Compound  Symmetry  Functional  % change in a per 1% change in cell volume  Axial strain ε_b (%) at a volume strain of 1%  Percent c-axis strain at 1% volumetric strain
Sn(SeO3)2  P21/c  DFT-r2SCAN  0.34  0.22  0.71
Rh3Te4  C2/m  DFT-r2SCAN  0.51  0.16  0.33